compound  symmetry  system  method  remark  Δr(Ag) from the lattice site, q = +3 [angstrom]
ZnInGaO$_{4}$  #160  silver at the zinc position (Ag$_\text{Zn}$)  DD-RSH-CAM  this charge state isn't settled  0.23